First-principles data

Calculations on VNbS<sub>4</sub> (vanadium niobium sulfide) (space group P2/m) with PET-OMat-S (machine-learned potential) (remark: without LO-TO splitting) yield a top zone-centre optical mode of 381 cm-1.
Calculations on intermetallic Pt<sub>3</sub>Cd<sub>3</sub>In<sub>2</sub> (space group Pmm2) with PET-OMAD-S (machine-learned potential) (remark: without LO-TO splitting) yield a top zone-centre optical mode of 183 cm-1.
Calculations on MoSiC<sub>2</sub> (space group P3m1) with r2SCAN meta-GGA (remark: without LO-TO splitting) yield a top zone-centre optical mode of 778 cm-1.
Calculations on graphite (carbon) (space group P6<sub>3</sub>/mmc) ((0001) biaxial strain, ε = -0.8%) with rev-vdW-DF2 (remark: without LO-TO splitting) yield a top zone-centre optical mode of 1613 cm-1. In experiments on unstrained C (graphite, P63/mmc), the highest zone-centre phonon is 1588 cm⁻¹ (E2u intralayer mode, IR active, infrared reflectance).
With DFT (PBE), we obtain for a sheet of GeSe (remark: without LO-TO splitting) a top zone-centre optical mode of 232 cm-1.
Calculations on PtPdSi (space group Amm2) with PET-MAD-S 1.6 (machine-learned potential) (remark: without LO-TO splitting) yield a top zone-centre optical mode of 359 cm-1.
Calculations on B32 lithium aluminide ((111) biaxial strain, ε = -2%) with DFT (PBE) (remark: without LO-TO splitting) yield a top zone-centre optical mode of 408 cm-1.
Calculations on Na2MgF4 (space group I4/mmm) with PBE+D3(BJ) (remark: without LO-TO splitting) yield a top zone-centre optical mode of 580 cm-1.
With PET-OMAD-S (machine-learned potential), we obtain for Al<sub>2</sub>PSb (space group R3m) ((10-10) biaxial strain, ε = -1.5%) (remark: without LO-TO splitting) a top zone-centre optical mode of 423 cm-1.
Calculations on Ga<sub>2</sub>AlSbAs<sub>2</sub> (space group P3m1) (-3% [11-20] uniaxial strain) with DFT (PBE) (remark: without LO-TO splitting) yield a top zone-centre optical mode of 358 cm-1.
With PET-OMat-S+D3(BJ) (machine-learned potential), we obtain for Zn2SSe (space group P-4m2) (+0.8% biaxial strain in the (110) plane) (remark: without LO-TO splitting) a top zone-centre optical mode of 286 cm-1.
With DFT-LDA, we obtain for intermetallic Ru<sub>3</sub>Al (space group Fm-3m) (remark: without LO-TO splitting) a top zone-centre optical mode of 312 cm-1.